Within EAM (force field), the (11-20) surface of Fe3Ni5 in R3m (3.7 Å film) is found to have a specific surface energy of 1.90 J/m^2.
A neutral Si vacancy (next to 4 Mo, 6 Si, 1 Ta and 1 Ti) in TiMo$_2$TaSi$_4$ in #25 (pure-element reservoirs, 32-atom supercell) was studied in DFT-HSE06 (remark: doubtful: it includes the strain energy of another functional's geometry), where its formation energy E$_f$ equals 2.39 eV.
Br substituting for Se in TaMoS3Se in R3m (1 in 4) was studied in HSE06+D3(BJ), where its density of states N(E) averaged over approximately E$_F$ ± 0.4 eV equals 0.303 states/eV per atom.
Sb substituting for Si in Pt3Si in Pnma (1 in 8) was studied in N12 (remark: doubtful: it includes the strain energy of another functional's geometry), where its energy of substitution equals 1.98 eV.
Within WC, Cd$_2$Zn$_3$S$_3$Se$_2$ in #44 (remark: doubtful: it includes the strain energy of another functional's geometry) is found to have an E$_f$ of -0.67 eV/atom.
Within DFT-r2SCAN, YIn7P8 in P4/mmm (far pair) (remark: doubtful) is found to have a pair interaction energy (negative = attractive) of -0.013 eV.
Within DFT-PBEsol, hexagonal YH$_3$O$_3$(0001) surface (3.5 Å slab) is found to have an E$_{vac}$ − E$_{CBM}$ of 1.33 eV.
Within DFT-r2SCAN, the (100) surface of Fe2ZnAl in I-4m2 (5.4 Å film) is found to have a density of states N(E) averaged over approximately E$_F$ ± 0.2 eV of 0.627 states/eV per atom and a largest atomic spin magnetic moment of 2.945 μ_B.
Within PET-OMAD-S (machine-learned potential), Pb substituting for Al (5-fold site) in Ba2MgAl3Ge4 in C222 (1 in 9) is found to have an energy of substitution of 0.82 eV.
A substitutional Al impurity in gray tin (tin) (3.12% Al substitution) was studied in DFT-r2SCAN (remark: doubtful), where its density of states N(E) averaged over approximately E$_F$ ± 0.4 eV equals 0.141 states/eV per atom.
Neutral Ni on the Sn site (9-fold site) in Ca$_2$NiSn$_2$ in #12 (30 atoms per supercell) was studied in DFT-PBEsol, where its density of states N(E) averaged over approximately E$_F$ ± 0.4 eV equals 0.577 states/eV per atom.
Within PET-OMat-S (machine-learned potential), Mn$_2$Fe$_2$Co$_3$Ni$_9$ in #25 is found to have an E$_f$ of -0.06 eV/atom.
Within r²SCAN+rVV10, Ni$_5$Cu(110) surface in #123 (3.5 Å slab) is found to have an electron work function of 4.99 eV.
Within r²SCAN+SOC, Ga substituting for Si in LaAg2Si2 in I4/mmm (1 in 10) is found to have a density of states N(E) averaged over approximately E$_F$ ± 0.4 eV of 0.274 states/eV per atom.
Within PBEsol+DMFT, Ca2CoMoO6 in I4/m is found to have a largest local d moment surviving at long times in the paramagnet of 2.774 μ_B and a max. instantaneous d moment of 2.826 μ_B.
A substitutional Si impurity at the Ga site (site 5 of 5) in InGa$_5$As$_4$Sb$_2$ in #156 (1-in-15 replacement) was studied in SCAN+rVV10, where its calculated E$_{gap}$ (HOMO-LUMO) equals 0.000 eV.